DFT results

Crystal & Symmetry & System & Functional & Remark & Result \\
\hline
Sc2CAs & P63/mmc & - & r2SCAN & - & energy of formation -1.0 eV per atom \\
Br3FK2V & Immm, orthorhombic & on the lattice of K2VCl3F & r2SCAN & without LO-TO splitting & top optical phonon 419 cm⁻¹ \\